{"formula": "Be2PdBr6", "sg": "C2/m", "xc": "optB86b-vdW", "chain binding energy [meV/Å]": 134, "excess energy of a freestanding 1D chain over the lowest-energy crystal [meV/Å]": 148}
{"formula": "monoclinic diarsenic tritelluride", "xc": "rev-vdW-DF2", "chain binding energy [meV/Å]": 441, "excess energy of a freestanding 1D chain over the lowest-energy crystal [meV/Å]": 441}